{"compound": "RhCo6Ni", "space_group": "P4/mmm", "method": "PBEsol", "N(E) within ~0.4 eV of EF [states/eV per atom]": 1.243, "spin polarisation in the vicinity of the Fermi level [%]": -45.53, "largest single-site spin moment (m_max) [Bohr magnetons]": 1.655}
{"compound": "Hf3ZrRu4", "space_group": "Pmmm", "system": "neutral Hf vacancy (site 2 of 2), 32-atom cell", "method": "r²SCAN+D3(BJ)", "N(E) within ~0.4 eV of EF [states/eV per atom]": 0.280}
{"compound": "Sb2SSeTe", "system": "neutral Se-on-S antisite (site 2 of 2) in a sheet, 20-atom cell, from the pure elements", "method": "PET-MAD-S 1.6 (machine-learned potential)", "E_form [eV]": 0.02}
{"compound": "Ca₂MgSbBi (100) surface", "space_group": "Cmc2₁", "system": "9.4-Å-thick slab", "method": "HSE06", "conduction band minimum below the vacuum level [eV]": 3.27}
{"compound": "TiTa₄W₅ (101) surface", "space_group": "P4/mmm", "system": "9.4-Å-thick slab", "method": "r2SCAN", "specific surface energy [J/m2]": 3.39}
{"compound": "InGaS₂ (100) surface", "space_group": "C2/c", "system": "11.7-Å-thick slab", "method": "HSE06", "IP [eV]": 5.26}
{"compound": "Fe2Pd8Sb", "space_group": "C2/m", "system": "(100) surface, 6.7 Å film", "method": "HSE03", "remark": "doubtful: it includes the strain energy of another functional's geometry", "specific surface energy [J/m2]": 1.62}
{"compound": "CoGe₂", "system": "thin film exposing the (100) face, ~7 Å thick, outermost Co replaced by Ir", "method": "HSE06", "computed band-gap energy [eV]": 0.00}
{"compound": "CuAu₃Ag₂In₄Sn₂", "space_group": "Fmm2", "method": "PET-OMAD-S (machine-learned potential)", "polycrystalline transverse sound velocity [km s⁻¹]": 1.161, "Debye characteristic temperature from elastic data [K]": 140.3}
{"compound": "Ni₂AuInSb", "space_group": "P3m1", "system": "neutral Au vacancy (VAu), 45-atom cell, chemical potentials of the pure elements", "method": "PET-OMat-S (machine-learned potential)", "E_form [eV]": 0.66}
{"compound": "TaW7", "space_group": "Pm-3", "system": "Mn substituting for W (14-fold site), 7.14% Mn", "method": "BEEF-vdW", "N(E) within ~0.4 eV of EF [states/eV per atom]": 0.588}
{"compound": "BaMnF₄ (010) surface", "space_group": "Cmc2₁", "system": "15.1-Å-thick slab", "method": "HSE06", "remark": "not the ground state", "largest single-site spin moment (m_max) [Bohr magnetons]": 4.415}
{"compound": "LaFBrI", "space_group": "R3m", "system": "Te substituting for I, 1 in 7", "method": "LDA", "remark": "doubtful: it includes the strain energy of another functional's geometry", "ΔE_sub [eV]": 2.74}
{"compound": "MnBiVO₅", "space_group": "P1", "system": "Ag atom occupying a Mn lattice site (Ag_{Mn}), 1 of 4 replaced", "method": "r²SCAN+rVV10", "total magnetization of the cell [Bohr magnetons]": 4, "largest single-site spin moment (m_max) [Bohr magnetons]": 4.301}
{"compound": "ZrTiMn4", "space_group": "P-3m1", "system": "(10-10) surface, 4.1 Å film", "method": "r2SCAN", "remark": "doubtful", "workfunction [eV]": 3.76}
{"compound": "ZrNiAuAl", "space_group": "P3̄m1", "method": "EAM (force field)", "mean atomic volume [Å3/atom]": 17.8}
{"compound": "InSbO3", "space_group": "R3m", "system": "(11-20) surface, 5.9 Å film", "method": "PBEsol", "remark": "doubtful: the cells may differ in a second way, such as a distortion that only some of them made, so their differences needn't come from the stated change", "conduction band minimum below the vacuum level [eV]": 3.77}
{"compound": "Cu₃P₂O₈", "space_group": "R3", "system": "neutral O vacancy (VO) (2-fold site), 26-site supercell", "method": "HSE06", "remark": "not the ground state; doubtful", "computed largest spacing between adjacent energy levels near the Fermi level [eV]": 2.274, "computed highest occupied to lowest unoccupied eigenvalue gap [eV]": 2.274, "total magnetization of the cell [Bohr magnetons]": 4, "largest single-site spin moment (m_max) [Bohr magnetons]": 0.766}
{"compound": "stannite Cu₂HgSnTe₄", "system": "Mn atom occupying a Cu lattice site (MnCu), 1 of 8 replaced", "method": "PBEsol", "remark": "doubtful: the moment doesn't fit the electron count, so bands are partly filled on this k-mesh", "total magnetization of the cell [Bohr magnetons]": 4.75, "largest single-site spin moment (m_max) [Bohr magnetons]": 3.878}
{"compound": "β-GaS", "space_group": "P63/mmc", "method": "GW (G0W0 from r²SCAN)", "computed largest spacing between adjacent energy levels near the Fermi level [eV]": 2.530, "computed highest occupied to lowest unoccupied eigenvalue gap [eV]": 2.530, "experiment": "band gap 2.53 eV"}
{"compound": "beta-ZrSi", "space_group": "Cmcm", "method": "BLYP", "computed band-gap energy [eV]": 0.00, "experiment": "ZrSi (phase not stated): band gap 0 eV (metallic, no gap)"}
{"compound": "Fr₂GeP₂", "space_group": "Ibam", "system": "neutral Ge on the P site (GeP), 30-atom cell, chemical potentials of the pure elements", "method": "GAM", "remark": "doubtful: it includes the strain energy of another functional's geometry", "E_form [eV]": 1.17}
{"compound": "YNb₂O₆ (010) surface", "space_group": "C2/m", "system": "5.7-Å-thick slab", "method": "HSE06", "remark": "doubtful: it includes the strain energy of another functional's geometry", "specific surface energy [J/m2]": 0.93}
{"compound": "AgSnBi", "space_group": "R3̄m", "system": "neutral Sn vacancy (VSn), 24-atom cell, chemical potentials of the pure elements", "method": "HSE06", "remark": "doubtful: it includes the strain energy of another functional's geometry", "E_form [eV]": 1.41}